First-principles data

reaction Rh(cod)(Cp)* → Rh(Cp)* + cod* on Rh(111) precovered with 7.6 O per nm², 1.57 nm² cell, cod: 1,5-cyclooctadiene by RPBE//rev-vdW-DF2 (remark: the layer rearranges into a higher form than its reference, and a lower one may exist; the layer has a lower arrangement that the search missed; the saddle has no imaginary mode on a rigid slab; the search may have missed a lower arrangement of the layer; DFT didn't follow the whole path; the reactant is unbound in this method, so this means little) => E$_{a}$ from the adsorbed reactant 2.40 eV
reaction Ru(CH3)Cp(CO)2* → Ru(CH3)(CO)2* + (Cp)* on Ru(0001) precovered with 1.9 (Cp) per nm², supercell area of 1.59 nm² by RPBE//rev-vdW-DF2 (remark: only an estimate, as no saddle converged; the reactant is unbound in this method, so this means little) => E$_{a}$ from the adsorbed reactant 1.07 eV
reaction Me-amd* → CH3NC(CH2)NCH3* + H* on Al/Cu-terminated θ-CuAl2(101), Me-amd: N,N'-dimethylacetamidinate by r2SCAN+rVV10//rev-vdW-DF2 (remark: the same calculation in rev-vdW-DF2 missed its lab check) => E$_{a}$ from the adsorbed reactant 1.20 eV
dissociation of MoO$_{2}$* into MoO* and O* on the Si-terminated (112) surface of tetragonal MoSi$_{2}$ precovered with 16.9 Si/nm², supercell area of 1.24 nm² by optB88-vdW//rev-vdW-DF2 (remark: the same calculation in rev-vdW-DF2 missed its lab check on clean surfaces' barriers; the surface itself rearranges; the layer rearranges into a lower form than its reference; the layer has a lower arrangement that the search missed; the barrier may be far too high, as the path may not begin at the reactant's lowest pose; the saddle has no imaginary mode on a rigid slab; counts from the reactant's rearranged layer) => E$_{a}$ from the adsorbed reactant 0.33 eV, reverse barrier referenced to the products adsorbed separately 0.30 eV
the reaction H2O2* → 2 OH* on Ir(111) precovered with 7.8 Cl per nm², 1.03 nm² cell by r2SCAN+rVV10//rev-vdW-DF2 (remark: the same calculation in rev-vdW-DF2 missed its lab check on clean surfaces' barriers; the layer rearranges into a higher form than its reference, and a lower one may exist; the saddle has no imaginary mode on a rigid slab; the search may have missed a lower arrangement of the layer; the saddle is mainly another motion than the bond's breaking) => E$_{a}$ from the adsorbed reactant 0.21 eV, reverse barrier referenced to the products adsorbed separately 2.12 eV
the reaction HfCp2N* → HfCp2* + N* on Hf/N-terminated HfN(100) by r2SCAN+rVV10//rev-vdW-DF2 (remark: the same calculation in rev-vdW-DF2 missed its lab check; an adsorbate's ring lies on the surface, and has nearly left its metal; the barrier may be far too high, as the path may not begin at the reactant's lowest pose) => E$_{a}$ from the adsorbed reactant 2.85 eV
the reaction MoH2(EtCp)2* → MoH2(EtCp)* + (EtCp)* on Mo(110) precovered with 9.1 O per nm², 1.75 nm² cell by r2SCAN+rVV10//rev-vdW-DF2 (remark: the same calculation in rev-vdW-DF2 missed its lab check on clean surfaces' barriers; an adsorbate's ring lies on the surface, and has nearly left its metal) => E$_{a}$ from the adsorbed reactant 0.21 eV
loss of one H atom from adsorbed CH$_{3}$CH(CH$_{3}$)NH$_{2}$ to the surface, forming CH$_{3}$CH(CH$_{2}$)NH$_{2}$* and H*, on Al-terminated NiAl(100) by optB88-vdW//rev-vdW-DF2 (remark: the same calculation in rev-vdW-DF2 missed its lab check) => E$_{a}$ from the adsorbed reactant 1.06 eV, transition-state energy relative to the gas-phase reactant -0.50 eV
the reaction CH2C(CH2)NH* → CH2C(CH2)N* + H* on Ni/Si-terminated NiSi(010) (axes b < a < c) by rev-vdW-DF2 (remark: this method missed its lab check) => E$_{a}$ from the adsorbed reactant 1.16 eV
decomposition of chemisorbed or physisorbed CHCOH to surface-bound CCOH and H on Al/Ru-terminated RuAl(110) by optB88-vdW//rev-vdW-DF2 (remark: the same calculation in rev-vdW-DF2 missed its lab check) => E$_{a}$ from the adsorbed reactant 0.99 eV, transition-state energy relative to the gas-phase reactant -2.30 eV
dissociation of SiH$_{3}$N(CH$_{3}$)$_{2}$* into N(CH$_{3}$)$_{2}$* and SiH$_{3}$* on the Si-terminated CoSi$_{2}$(111) slab precovered by CH$_{2}$CHCH$_{2}$ at 6.3 per nm², supercell area of 1.12 nm² by optB88-vdW//rev-vdW-DF2 (remark: the same calculation in rev-vdW-DF2 missed its lab check on clean surfaces' barriers; the surface itself rearranges; the barrier may be too high, as the path starts above the reactants' lowest state; the layer rearranges into a higher form than its reference, and a lower one may exist; the search may have missed a lower arrangement of the layer; the barrier may be too low, as DFT didn't follow the whole path; a lower path may have been missed) => E$_{a}$ from the adsorbed reactant 6.96 eV